r2SCAN gives Cr2V2N5 (I4/mmm) a formation enthalpy of -0.85 eV per atom.
PBE predicts that PrSb2O4I (P4/mmm) has a formation enthalpy of -1.79 eV per atom.
r2SCAN predicts that LuCu3S3 (R-3) has a formation enthalpy of -0.98 eV per atom.
r2SCAN+rVV10 predicts that Cs2NaMoCl6 double perovskite (Fm-3m) has a formation enthalpy of -1.96 eV per atom.
r2SCAN gives MgHf3H8 (Pm-3m) a formation enthalpy of -0.47 eV per atom.
r2SCANh predicts that ZnGa2GeN4 (I-42m) has a formation enthalpy of -0.51 eV per atom.
r2SCAN+rVV10 predicts that Na3LaBr6 (C2) has a formation enthalpy of -1.95 eV per atom.
r2SCAN+rVV10 gives BiSb2I2 (C2/m) a formation enthalpy of -0.23 eV per atom.
r2SCAN gives SrHg2 (Imma) a formation enthalpy of -0.56 eV per atom.
r2SCAN gives GdNb4Ge (Cmcm) a formation enthalpy of -0.30 eV per atom.
PBE gives cubic perovskite LaScO3 a formation enthalpy of -3.32 eV per atom.
r2SCAN gives TlMoO3 (P4mm) a formation enthalpy of -1.66 eV per atom.
PBE predicts that HfW2Be3 (P6/mmm) has a formation enthalpy of 0.17 eV per atom.
When MnP (Pnma) is measured, the formation enthalpy is -23 kcal/mol (298 K). r2SCAN gives MnP (P6_3/mmc) a formation enthalpy of -0.56 eV per atom.
r2SCAN predicts that LuOs2Be4 (P42/mnm) has a formation enthalpy of -0.02 eV per atom.
r2SCAN gives Cs4Ni3PdO8 (Amm2) a formation enthalpy of -1.23 eV per atom.